bare Co(0001) slab, surface Co atom (bonded to H and 9 Co, and to B of the adsorbate; 0.1 Å above the adsorbate-free surface's top heavy atom; one of 2 alike) beside the adsorbed product of the step BH3 → BH2* + H*, at a coverage of 1.19/nm²; RPBE ΔSCF on r2SCAN+rVV10 geometries (remark: its lab check passed, but had no case like this; its calibration, in a metal, may not carry over; the product may have lower forms; about the mean of a spin-split line); BE(Co 2p3/2) relative to the Fermi edge with single-line experimental calibration: 778.20 eV
bare CoSi2(111), ending in a Si-Co-Si trilayer, surface Co atom (bonded to 7 Si, and to Ru of the adsorbate; 0.7 Å below the adsorbate-free surface's top heavy atom) beside intact adsorbed RuO4, coverage 0.91 per nm²; r2SCAN ΔSCF on r2SCAN+rVV10 geometries (remark: its lab check passed, but had no case like this; partly dissociated, with a bond stretched by over 18%; may be in another magnetic state; its calibration, in a metal, may not carry over; at best metastable, as a reacted form is lower; a bond of the surface opens); BE(Co 2p3/2) relative to the Fermi edge with single-line experimental calibration: 777.98 eV